* NbNi2Cu [P4/mmm]: PBEsol (remark: without LO-TO splitting) highest phonon wavenumber at q = 0 (without LO–TO splitting) 242 cm^-1